Computed values

crystal; symmetry; case; functional; remark; result
sinoite (disilicon dinitride oxide); -; vanadium-on-silicon substitution, net spin 2 μB at charge -1 and 3 μB at charge -2; HISS; such barriers missed their lab check, and real ones can be far lower; "classical e⁻ capture barrier (CCD curve crossing, q_initial = -1) 0.03 eV; Marcus barrier height for electron trapping at the defect with charge -1 0.03 eV"
monoclinic hafnium(IV) oxide; -; tungsten-vacancy pair (W_Hf–V_Hf), net spin 1 μB at charge +1 and 0 μB at charge 0, in a metastable form at charge 0; HISS; "one charge is never the lowest (negative U); such barriers missed their lab check, and real ones can be far lower"; "classical e⁻ capture barrier (CCD curve crossing, q_initial = +1) 1.12 eV; Marcus barrier height for electron trapping at the defect with charge +1 0.94 eV"
A-type lanthanum sesquioxide; -; bismuth-on-lanthanum substitution (Bi_La), net spin 1 μB at charge +1 and 0 μB at charge 0; HISS; "one charge is never the lowest (negative U); the host also self-traps holes; from an extrapolated curve; such barriers missed their lab check, and real ones can be far lower"; classical thermal barrier for hole capture from the 1D configuration-coordinate model, starting charge state 0 0.04 eV
aluminium nitride (AlN); -; platinum-on-aluminum substitution (Pt_Al), net spin 2 μB at charge -1 and 1 μB at charge -2; DD-r2SCAN; "from an extrapolated curve; such barriers missed their lab check, and real ones can be far lower"; classical e⁻ capture barrier (CCD curve crossing, q_initial = -1) 2.48 eV
alpha-aluminum(III) oxide; -; aluminum self-interstitial (Al_i), net spin 1 μB at charge +2 and 0 μB at charge +1; r2SCAN; "one charge is never the lowest (negative U); such barriers missed their lab check, and real ones can be far lower"; "classical e⁻ capture barrier (CCD curve crossing, q_initial = +2) 0.00 eV; Marcus barrier height for electron trapping at the defect with charge +2 0.00 eV; classical thermal barrier for hole capture from the 1D configuration-coordinate model, starting charge state +1 2.34 eV; hole capture barrier from Marcus theory (initial charge state +1) 2.17 eV"
rutile (titanium(IV) oxide); -; cobalt-on-titanium substitution (Co_Ti), net spin 4 μB at charge -1 and 3 μB at charge -2; DD-r2SCAN; "the spin is unsure; depends on the cell's size; such barriers missed their lab check, and real ones can be far lower"; "classical e⁻ capture barrier (CCD curve crossing, q_initial = -1) 0.65 eV; Marcus barrier height for electron trapping at the defect with charge -1 0.54 eV"
bixbyite In2O3; Ia-3; interstitial H next to interstitial O, net spin 1 μB at charge 0 and 0 μB at charge -1; r2SCAN; "one charge is never the lowest (negative U); such barriers missed their lab check, and real ones can be far lower"; classical e⁻ capture barrier (CCD curve crossing, q_initial = 0) 0.03 eV
4H-carborundum; P6_3mc; arsenic-vacancy pair (As_Si–V_Si), on the quasi-cubic site of Si and the quasi-cubic site of Si, net spin 2 μB at charge -1 and 1 μB at charge -2; HISS; "the spin is unsure; from an extrapolated curve; such barriers missed their lab check, and real ones can be far lower"; classical e⁻ capture barrier (CCD curve crossing, q_initial = -1) 0.18 eV